According to r²SCAN, CaAuZn2Si (I4mm) has a real part of the dielectric function at 633 nm of 9.4 and an ε_2 at 633 nm of 17.
At the r²SCAN level, La2PdCu (P2_1/m) shows a real part of the dielectric function at 633 nm of -4.8 and an ε_2 at 633 nm of 13.
According to r²SCAN, SrPd2Ag10 (Fmmm) has a real part of the dielectric function at 633 nm of -11 and an ε_2 at 633 nm of 8.1.
At the r²SCAN level, CaZn7Al5 (Imm2) shows a real part of the dielectric function at 633 nm of -25 and an ε_2 at 633 nm of 37.
According to r2SCAN+rVV10, CuAuGa2Te4 (I-42m) has a real part of the dielectric function at 633 nm of 9.5 and an ε_2 at 633 nm of 5.6.
According to r²SCAN, SrAg3Ga3 (R-3m) has a real part of the dielectric function at 633 nm of -14 and an ε_2 at 633 nm of 24.
At the r²SCAN level, CaMg2Au8 (C2/m) shows a real part of the dielectric function at 633 nm of -17 and an ε_2 at 633 nm of 15.
According to r²SCAN, MgAu3Al2 (P4/mmm) has a real part of the dielectric function at 633 nm of -29 and an ε_2 at 633 nm of 22.
According to r²SCAN, TbPdSb (P6_3/mmc) has a real part of the dielectric function at 633 nm of 7.3 and an ε_2 at 633 nm of 20.
According to r²SCAN, Y3Rh3InSn2 (Amm2) has a real part of the dielectric function at 633 nm of 5.6 and an ε_2 at 633 nm of 15.
According to r²SCAN, Zr2Nb2Pd (I4/mmm) has a real part of the dielectric function at 633 nm of -7.4 and an ε_2 at 633 nm of 28.
At the r²SCAN level, SrRhSn5 (P4/mmm) shows a real part of the dielectric function at 633 nm of -7.1 and an ε_2 at 633 nm of 25.